Simulation summary

## (110)-oriented Si slab with each top Si atom singly terminated by H, recoil ejection of SiH from the surface, kick 50° from the outward normal at a random open azimuth to the group SiH as a whole, which has 3 Si-Si bonds to the surface and whose Si lies 1.22 Å below the highest atom, 1.25 nm² cell at 0 K, one trajectory after a recoil of 12.64 eV
r2SCAN molecular dynamics results
kinetic energy of the SiH along the normal (at 8.91 fs): 4.57 eV
kinetic energy of the SiH along the normal (at 18.6 fs): 3.91 eV
kinetic energy of the SiH along the normal (at 28.6 fs): 3.01 eV
kinetic energy of the SiH along the normal (at 40.76 fs): 2.29 eV
kinetic energy of the SiH along the normal (at 54.9 fs): 1.70 eV
kinetic energy of the SiH along the normal (at 70.25 fs): 1.22 eV